Calculated properties

Calculations on BiAsSeTe2 in R3m with r²SCAN+D3(BJ) yield an E_f of -0.17 eV per atom. With PET-OMAD-S (machine-learned potential), we obtain for Li3PS2Se2 in P-42m (ordered, space group Cmm2, 57% unlike pairs) (remark: doubtful: the cells may differ in a second way, such as a distortion that only some of them made, so their differences needn't come from the stated change) an E_f of -0.84 eV per atom.